compound & system & functional & remark & result \\
\hline
2×1-reconstructed (100) face of silicon with one hydrogen atom chemisorbed on every dimer atom & band of the symmetric N-C stretch of CH3 bonded to N (2 modes per cell) at the reacting site after the step Si-H* + HfCp(NMe2)3 → Si-Hf(C5H5)(NMe2)2* + HNMe2, 1.2 nm² cell & rev-vdW-DF2 & not checked against measurements; the product may have lower forms & infrared intensity (per cell, field normal to the surface) 5.3 km/mol \\
alpha-cristobalite SiO2 (101) surface carrying 4.9 × 10¹⁴ single silanols/cm² & band of the rock of CH3 bonded to N (mixed with the antisymmetric deformation of CH3 bonded to N; the highest in wavenumber of 3 such; 3 modes per cell) at the reacting site after the step O-H* + HfCp(NMe2)3 → O-Hf(NMe2)3* + CpH, 1.6 nm² cell & DFT (PBEsol) & not checked against measurements; the product may have lower forms; rough, from few k-points & infrared intensity (per cell, summed over both in-plane directions) 100 km/mol \\